Computed values

| Crystal | Symmetry | Case | Method | Remark | Result |
|---|---|---|---|---|---|
| amorphous In2O3 | - | In atom (bonded to 5 O; 3.52 Å from the defect) at interstitial H (charge -1; as a hydroxyl; nearest metals In at 2.5 Å, In at 2.7 Å, In at 2.9 Å, In at 2.9 Å and In at 3.1 Å) | r²SCAN | such values missed their lab check, which had only other elements; a learned potential made the glass; the structure isn't a minimum in HSE06; it may ionize in a larger cell; metals trap two of the electrons, and in HSE06 such forms are almost never as stable as charge +1 | indium-115 quadrupolar coupling C_Q -159 MHz; η (EFG) 0.41 |
| titanium disilicide | No. 180 | C40 phase, under uniaxial tensile stress along [2-1-10] | r²SCAN | this method missed its lab check | ideal tensile strength (ITS, first local maximum in true stress) 24.6 GPa; ideal strength to Young's modulus ratio 0.076 |